DFT results

Within MACE-MPA-0 (machine-learned potential), Pb2ZrNbO6 in Fm-3m (shear strain of +1.5% between the [110] and [001] directions) is found to have an energy relative to the unstrained structure of -19.12 meV atom⁻¹ and a τ_shear of 0.326 GPa.
ordered Si0.5Ge0.25Sn0.25 in R3m (+2.4% [1-100] uniaxial strain) was studied in DFT-LDA, where its energy relative to the unstrained structure equals 4.799 meV atom⁻¹ and its uniaxial stress (+ tensile, − compressive) equals 2.641 GPa.
Within EAM (force field), cobalt in Fm-3m (under biaxial strain of +2.4% in the (001) plane) is found to have an energy relative to the unstrained structure of 8.732 meV atom⁻¹ and a mean in-plane stress (negative in compression) of 4.726 GPa.
Pb2ZrSnO6 in Pmm2 (+1.5% uniaxial strain along [100]) was studied in SevenNet-0 (machine-learned potential), where its energy relative to the unstrained structure equals 1.921 meV atom⁻¹ and its uniaxial stress (+ tensile, − compressive) equals 2.761 GPa.
W3Ge2Si4 in Fmm2 (under biaxial strain of -0.8% in the (010) plane) was studied in DFT (r2SCAN), where its energy relative to the unstrained structure equals 3.258 meV atom⁻¹ and its mean in-plane stress (negative in compression) equals -4.700 GPa.
Within PET-MAD-S 1.6 (machine-learned potential), Ba2ZrTiO6 in Pmm2 (+1.5% uniaxial strain along [001]) is found to have an energy relative to the unstrained structure of 1.676 meV atom⁻¹ and a uniaxial stress (+ tensile, − compressive) of 2.453 GPa.
fcc nickel (under biaxial strain of -0.75% in the (001) plane) was studied in MEAM (force field), where its energy relative to the unstrained structure equals 0.945 meV atom⁻¹ and its mean in-plane stress (negative in compression) equals -1.877 GPa.
In5AlN6 in P3m1 (under biaxial strain of -0.75% in the (0001) plane) was studied in GFN1-xTB (tight binding), where its energy relative to the unstrained structure equals 0.783 meV atom⁻¹ and its mean in-plane stress (negative in compression) equals -1.031 GPa.
zirconium silicate in P63mc (biaxially strained by +3% in the (0001) plane, cell otherwise fixed) was studied in SevenNet-0 (machine-learned potential), where its energy relative to the unstrained structure equals 29.84 meV atom⁻¹ and its mean in-plane stress (negative in compression) equals 6.295 GPa.
Within GFN1-xTB (tight binding), ordered Sn0.25Ge0.75 in P-4m2 (-1% [110] uniaxial strain) is found to have an energy relative to the unstrained structure of 0.464 meV atom⁻¹ and a uniaxial stress (+ tensile, − compressive) of -0.585 GPa.
ordered Ba0.5Sr0.5HfO3 in Pmm2 (+1.2% [001] uniaxial strain) was studied in DFT (PBE), where its energy relative to the unstrained structure equals 1.306 meV atom⁻¹ and its uniaxial stress (+ tensile, − compressive) equals 2.431 GPa.
Within EAM (force field), NiAg in R-3m (+1% [0001] uniaxial strain) is found to have an energy relative to the unstrained structure of 0.648 meV atom⁻¹ and a uniaxial stress (+ tensile, − compressive) of 1.444 GPa.
Within PET-MAD-S 1.6 (machine-learned potential), Nb8AsP7 in C2 (+1.5% biaxial strain in the (001) plane, other dimensions held) is found to have an energy relative to the unstrained structure of 9.095 meV atom⁻¹ and a mean in-plane stress (negative in compression) of 5.872 GPa.
Na3PS4 in I-43m (+3% uniaxial strain along [111]) was studied in PET-MAD-S 1.6+D3(BJ) (machine-learned potential), where its energy relative to the unstrained structure equals 0.420 meV atom⁻¹ and its uniaxial stress (+ tensile, − compressive) equals 0.191 GPa.
Within DFT (PBE), ordered Cd0.2Mg0.8S0.8Te0.2 in R3m (under biaxial strain of +1% in the (0001) plane) is found to have an energy relative to the unstrained structure of 1.308 meV atom⁻¹ and a mean in-plane stress (negative in compression) of 0.874 GPa.
Within MACE-MPA-0 (machine-learned potential), HfRu2IrO8 in Pmmm (under biaxial strain of +3% in the (100) plane) is found to have an energy relative to the unstrained structure of 17.58 meV atom⁻¹ and a mean in-plane stress (negative in compression) of 7.785 GPa.